Computed values

HSE06 hybrid DFT run on rutile SnO2, point defect Mg_{Sn}, charge +1, spin 3/2, about Cs symmetry, nucleus: Sn with 6 O at 2.02 to 2.20 Å, 2.2 Å from the atom with the most spin, mean of 2 alike (remark: a lower, rearranged state exists; the ground state is unsure; the isotropic part lacks core polarization) finished: smallest-magnitude principal value of the ¹¹⁹Sn hyperfine tensor = 39.3 MHz, A(¹¹⁹Sn) principal value (middle in magnitude) = 41.2 MHz, largest-magnitude principal value of the ¹¹⁹Sn hyperfine tensor = 46.0 MHz
HSE06 hybrid DFT run on wurtzite ZnO (space group P63mc, #186), Sn_{Zn}-V_{Zn} associate, charge +1, spin 1/2, about C1 symmetry, nucleus: Sn with 5 O at 1.92 to 2.28 Å, part of the defect, 4.41 Å from the atom with the most spin (remark: the isotropic part lacks core polarization) finished: smallest-magnitude principal value of the ¹¹⁹Sn hyperfine tensor = 3.89 MHz, A(¹¹⁹Sn) principal value (middle in magnitude) = 4.68 MHz, largest-magnitude principal value of the ¹¹⁹Sn hyperfine tensor = 4.93 MHz
HSE06 hybrid DFT run on diamond cubic Si (space group Fd-3m), Sn on Si's site next to interstitial H, charge 0, spin 1/2, about C3v symmetry, nucleus: Sn with 4 Si at 2.55 to 2.83 Å, part of the defect and with the most spin (remark: this charge is never the stable one; sensitive to the k-mesh; the isotropic part lacks core polarization) finished: smallest-magnitude principal value of the ¹¹⁹Sn hyperfine tensor = -1297 MHz, A(¹¹⁹Sn) principal value (middle in magnitude) = -1297 MHz, largest-magnitude principal value of the ¹¹⁹Sn hyperfine tensor = -2164 MHz